DFT results

| compound | symmetry | functional | remark | energy of mixing from CdPO3 and ZnPO3 in the R3 structure [meV/atom] |
|---|---|---|---|---|
| CdZnP2O6 | R3 | PBE+D3(BJ) | doubtful: the cell and its end members may not have kept one structure | 19.94 |